Calculated properties

Calculations on an O atom (bonded to 2 Ga and 1 Zn; 2.65 Å from the defect) at interstitial H (charge +1; as a hydroxyl; nearest metals Ga at 2.4 Å, Zn at 2.5 Å, Ga at 2.7 Å, Ga at 3.4 Å and Zn at 3.5 Å) in low-density amorphous structure of InGaZnO4 at 5.24 grams per cubic centimetre with r2SCAN meta-GGA (remark: not checked against measurements; a learned potential made the glass; without the cell's charged background, about 0.2 eV higher per unit of positive charge; with the core hole its sign may differ) yield an initial-state contribution to the O 1s binding energy shift from the average over O atoms in the defect-free film of 0.31 eV and an O 1s binding energy shift in the initial-state approximation, relative to the same atom without the defect of 0.06 eV. Calculations on C on N's site next to a vacancy of N in β-Si3N4 in P63/m (charge +2, on the N site with 3 Si at 1.73 Å and the N site with 3 Si at 1.73 to 1.74 Å, atom: N with 3 Si at 1.66 to 1.77 Å, 2.8 Å from the defect) with r2SCAN ΔSCF (remark: such values missed their lab check) yield a N 1s BE shift referenced to the same crystallographic site in the pristine host of 1.75 eV, a N 1s binding energy minus its site-averaged value in the defect-free lattice of 1.85 eV, an initial-state contribution to the N 1s core-level shift relative to the same site in the perfect crystal of 1.87 eV and a final-state contribution to the N 1s core-level shift relative to the same site in the perfect crystal of -0.12 eV. Calculations on an O atom (bonded to 3 In and 1 Ga; 3.61 Å from the defect) at an O vacancy (charge +2; the missing O was bonded to 2 In and 1 Ga; nearest metals Ga at 1.8 Å, In at 2.5 Å, In at 2.6 Å, In at 2.9 Å and In at 3.4 Å) in amorphous In-Ga-O with In:Ga = 2:1 with r2SCAN meta-GGA (remark: such values missed their lab check; a learned potential made the glass; includes a lasting rearrangement of the glass) yield a ¹⁷O NMR quadrupolar coupling parameter C_Q of -2.77 MHz and an EFG asymmetry parameter η of 0.12. Calculations on antisite N on the Al sublattice (N(Al)) in AlN (net magnetization 0 μB (q = +2), 1 μB (q = +1)) with HISS yield a ΔQ (+2/+1) of 3.75 amu^½ Å and a largest single-atom relaxation between charge states +2 and +1 of 0.58 angstrom. Calculations on a Mo substitutional on Sc (Mo(Sc)) in ScAl7N8 in No. 8 (chemically ordered alloy) with r2SCAN with HSE06 band edges (remark: less sure for a partly filled d or f shell; a charge may not be stable; the host's gap may be too narrow) yield an acceptor ionization energy (0/-) of 4.80 eV, a (0/-) acceptor level below the conduction band of 0.55 eV, a (-/2-) double acceptor level above the valence band of 4.98 eV and a (-/2-) double acceptor level below the conduction band of 0.37 eV. Calculations on the aqueous equilibrium [MoO2(OH)2(H2O)] ⇌ [MoO3(OH)]⁻ + H2O + H⁺ with ωB97M-V/SMD//B3LYP-D4 with no outer waters and a literature proton hydration energy (remark: this method missed its lab check; the method's mean absolute error on like measurements is 4.1 log units) yield an acid dissociation exponent at 25 °C of -2.4 and a standard reaction Gibbs energy at 25 °C of -13.9 kJ/mol. With PBE0-D3(BJ), we obtain for the gas-phase reaction CoCp(CO)(PH3) → CoCp(PH3) + CO (remark: this method missed its lab check) a bond dissociation enthalpy at 298 K of 132.0 kJ/mol and a reaction entropy at a temperature of 298 K and a pressure of 1 bar of 172 J/(mol K). With PBE0-D3(BJ)//ωB97X-D3(BJ), we obtain for the gas-phase ion-pair formation e⁻ + Fe(CO)2 → Fe(CO)⁻ + CO⁺ + e⁻ (remark: not checked against measurements) a reaction threshold energy from thermochemistry at 0 K of 14.58 eV.